{"compound": "Bi2Y3Te", "space_group": "P-3m1, No. 164", "method": "r2SCAN+rVV10", "atomic volume [Å3/atom]": 30}
{"compound": "Al3BC3", "space_group": "P6_3/mmc, No. 194", "method": "HSE06", "atomic volume [Å3/atom]": 11}